First-principles data

r2SCAN+rVV10 predicts that the ligand transfer O* + CH3COCl → O-CO(CH3)* + Cl*, which hands Cl to a top Si atom (originally bonded to 4 O) on a-SiO2 carrying 1.4 free OH nm⁻² (1.45 nm^2 surface supercell) (remark: not checked against measurements; one patch of a glass that a learned potential made; the site is in a strained three-membered ring; the surface is metastable, as it has a lower form) has an adsorption energy before reaction (negative if bound) of -0.96 eV, a reaction energy (from the separated reactants to the product) of -1.56 eV and a reaction energy (from the separated reactants to the product, at the best site found) of -1.72 eV.

r2SCAN+rVV10 gives the etch step (*N)SiF3 + HF(g) → *NH + SiF4(g) (HF breaking the last Si-N back bond; once the site has reacted with 2 HF; the site also has a dative bond to *NH2) on β-Si3N4(10-10) surface with 4.5 NH2 groups and 4.5 NH groups per nm² (supercell cross-section 1.32 nm²) (remark: not checked against measurements) an adsorption energy before reaction (negative if bound) of -0.84 eV, a reaction energy (from the separated reactants to the separated products) of -0.40 eV, a reaction energy (from the separated reactants to the adsorbed products, before desorption) of -1.47 eV and a desorption energy of the gaseous product of 1.07 eV.